First-principles data

Within r2SCAN+rVV10, B2H6/Ta(110), clean surface (coverage 0.81 per nm², reacted: split into 2 × BH2 (on Ta) and 2 × H (on Ta), 4 B-H bonds opened) is found to have a net Bader charge on the adsorbate's original atoms of -2.89 e and a work function change on adsorption of -0.05 eV. GeCl4 on clean C54-TiSi2(001) (coverage 0.64 per nm², reacted: split into Ge (on Si) and 4 × Cl (on Ti), 4 Ge-Cl bonds opened) was studied in r2SCAN+rVV10 (remark: the thin slab distorts; the surface is metastable, as it has a lower form), where its net Bader charge on the adsorbate's original atoms equals -2.13 e and its work function change on adsorption equals 1.00 eV.